Calculated properties

| crystal | space group | functional | remark | mixing energy relative to Ba2UNiO6 and Sr2UNiO6 in the Fm-3m structure [meV atom⁻¹] |
|---|---|---|---|---|
| BaSrUNiO6 | F-43m | HISS | doubtful: the cell and its end members may not have kept one structure | 4.646 |